According to DFT-LDA, MgZnAl4O8 (Amm2, no. 38) has a computed smallest direct gap of 4.304 eV.